DFT results

AM05 run on B20 nickel monosilicide, (001) plane strained biaxially by -2% finished: density of states within about 0.2 eV of the Fermi level = 0.306 states/eV per atom, energy relative to the unstrained cell = 4.874 meV/atom, mean in-plane stress, positive in tension = -3.023 GPa
HSE run on orthorhombic ordered Cd₀.₅Zn₀.₅S (Pmn2₁) (remark: without LO-TO splitting) finished: highest zone-center phonon = 318 cm⁻¹